{"compound": "a free-standing (011) film of 8 cation layers cut from polar orthorhombic (Pca21) ZrO2", "system": "polar axis c, at +1.5% biaxial strain, bare, faces named by its polarization as cut", "method": "r2SCAN+rVV10", "remark": "not checked against measurements", "in-plane stress along the 5.35 Å cell edge in the bulk crystal at the same strain (tensile positive) [GPa]": 5.43, "normal stress in the film plane at 90° to the 5.35 Å cell edge for bulk material under identical strain (compression negative) [GPa]": 4.62, "absolute off-diagonal in-plane stress σxy of the equally strained bulk crystal (x ∥ 5.35 Å lattice vector) [GPa]": 0.01}